At the LDA level, Sr3InN (Pm-3m) shows a density of 4.75 g/cm³ and a states at Fermi level of 1.36 per eV per atom. According to r²SCAN, MgMnSeS (Pna21) has a density of 3.31 g/cm³, an energy above competing phases of 19 meV/atom and a cohesive energy of 3.89 eV/atom.